Simulation summary

Compound  Symmetry  measured  Method  Result
magnesium fluoride  Pbca, orthorhombic  MgF2 (P42/mnm): band gap = 12.0 eV  DD-RSH-CAM  computed band gap 13.60 eV
tungsten  Pm-3n, cubic  density = 19.1 g/cm³ (β (A15, Cr3Si type), pycnometric)  GGA-PBEsol  ρ 19.16 g/cm³; signed distance to the hull of all other phases (positive above) 96 meV per atom; DOS at E_F 0.34 per eV per atom